crystal; symmetry; theory; remark; result
Sr6Si2NH; R-3; r²SCAN; -; "effective hole mass m_h* along the direction of largest mass 0.52 m_e; energy separation between the highest and second-highest valence bands at the VBM k-point 0.00 eV; smallest vertical gap to the next band up among states near the conduction band edge 0.00 eV; smallest energy separation to the next band among states near the valence band maximum 0.00 eV; mean effective mass m* of the heavier charge carrier 0.41 m_e"
Tl4SnS3; I4cm; r2SCAN+rVV10; -; "effective hole mass m_h* along the direction of largest mass 0.69 m_e; energy separation between the highest and second-highest valence bands at the VBM k-point 0.11 eV; smallest vertical gap to the next band up among states near the conduction band edge 0.03 eV; smallest energy separation to the next band among states near the valence band maximum 0.00 eV; energy of the lowest opposite-spin conduction state above the conduction band minimum 0.00 eV; depth of the highest opposite-spin valence state below the valence band maximum 0.00 eV"
Lu2Br2Cl; C2/m; a calculation of effective masses (r2SCAN on HSE06+D3's structure, without spin-orbit coupling); or more; effective hole mass m_h* along the direction of largest mass 50 m_e
SrCuScSe3; Cmcm; r²SCAN; -; "effective hole mass m_h* along the direction of largest mass 1.75 m_e; energy separation between the highest and second-highest valence bands at the VBM k-point 0.10 eV; smallest vertical gap to the next band up among states near the conduction band edge 0.16 eV; smallest energy separation to the next band among states near the valence band maximum 0.04 eV; energy of the lowest opposite-spin conduction state above the conduction band minimum 0.00 eV; depth of the highest opposite-spin valence state below the valence band maximum 0.00 eV"